{"compound": "In4AlSb4As", "space_group": "P1", "method": "PET-OMat-S (machine-learned potential)", "isotropic shear modulus μ (Hill approximation) [GPa]": 21.23, "Hill Young's modulus EH [GPa]": 54.31, "maximum zone-centre phonon frequency ω_max of the modelled cell [1/cm]": 302.8, "ΔE_mix vs. I4̄ In₄AlSb₅ and I4̄ In₄AlAs₅ [meV/atom]": 4.410}
{"compound": "Fe2Co2Ni", "space_group": "C2/m", "method": "MEAM (force field)", "remark": "without LO-TO splitting", "maximum zone-center phonon frequency (no LO-TO splitting) [1/cm]": 437}
{"compound": "hcp Ru", "space_group": "P63/mmc", "system": "(10-10) surface, 11.8 Å film", "method": "LDA", "remark": "doubtful: it includes the strain energy of another functional's geometry", "surface formation energy [J m⁻²]": 3.54}
{"compound": "monoclinic Nb₃CN₂", "space_group": "C2/m, no. 12", "method": "PET-OMat-S (machine-learned potential)", "remark": "without LO-TO splitting", "maximum zone-center phonon frequency (no LO-TO splitting) [1/cm]": 688}
{"compound": "A15 Nb₃Al", "space_group": "Pm3̄n, no. 223", "method": "PBEsol", "D(E) averaged from about 0.4 eV below to about 0.4 eV above EF [states/eV per atom]": 1.318}
{"compound": "ZnSe", "system": "neutral interstitial H atom, 32-atom cell, Zn-rich", "method": "RPBE", "remark": "doubtful: it includes the strain energy of another functional's geometry", "ΔEf [eV]": 2.84}
{"compound": "lithium-intercalated graphite (LiC₆)", "system": "(101̄0) surface plane, 3.7 Å film", "method": "PBEsol", "mean nearest-neighbour (NN) spacing [angstrom]": 1.465, "vertical distance between the film's topmost and bottommost nuclei [angstrom]": 2.353, "closest atom–atom distance [angstrom]": 1.289}
{"compound": "(111) cubic Fe surface", "space_group": "Fm3̄m, no. 225", "system": "5.9 Å film", "method": "MEAM (force field)", "surface formation energy [J m⁻²]": 2.06, "measured": "Fe (phase not stated): mean surface energy = 2 J/m² (high temperature, creep of wires)"}